With DFT-r2SCAN, we obtain for the vanadium osmium silicide VOsSi (Pnma, no. 62) a shear elastic modulus of 116 GPa and a Young's modulus (Y) of 296 GPa.